When the neutral tantalum vacancy in trigonal zirconium tantalum carbide (ZrTa2C3) (P-3m1) (24 atoms per supercell, pure elements as reference) is calculated with GGA-PBEsol, the energy of formation is 6.11 eV.